Crystal, Case, Method, Remark, Result
a single Mo adatom on Cu(100) with Sb in a quarter of its top layer, -, transition-state theory on RPBE, "not checked against measurements; the adatom is metastable, as it's lower once it enters or rearranges the surface; the added element's arrangement is assumed; the prefactor is assumed, and may be tenfold off; only a scale, as the barrier is under 3 kT", "kex per path, adatom ↔ surface atom (T = 25 °C) 3.5e+12 s⁻¹; kex per path, adatom ↔ surface atom (T = 100 °C) 4.9e+12 s⁻¹; kex per path, adatom ↔ surface atom (T = 250 °C) 7.8e+12 s⁻¹; kex per path, adatom ↔ surface atom (T = 400 °C) 1.1e+13 s⁻¹"
amorphous In-Ga-Zn-O (In:Ga:Zn = 2:1:3), "O atom (bonded to 2 In, 1 Ga and 1 Zn at 1.96 to 2.41 Å), defect-free, quenched sample 1", r2SCAN with semicore states, "such values missed their lab check; a learned potential made the glass; the sign means little, as η is near 1", ¹⁷O quadrupole coupling constant (C_Q) 1.65 MHz